DFT results

[transition-state theory on rev-vdW-DF2//r2SCAN+rVV10 (no better than guessing on published processes)] uncovered W(110) vs. NH2/NH-terminated amorphous Si3N4 (4.3 and 4.3 per nm² respectively), initial uptake of HfI4 after the inhibitor acetic acid (100 Pa; a full layer wherever it stays), at 10 Pa precursor (remark: this method missed its lab check on sticking probabilities; first steps on ideal surfaces, not a film's selectivity; one patch of a glass that a learned potential made; the slab has a lower form; this approach missed its lab check on selectivity; uptake on Si3N4 may be too low; uptake on W(110) may be too low): log10 of the relative uptake rate on W(110) versus Si3N4 at 150 °C = -39.7, log10 of the relative uptake rate on W(110) versus Si3N4 at 250 °C = -32.0, log10 of the relative uptake rate on W(110) versus Si3N4 at 350 °C = -26.8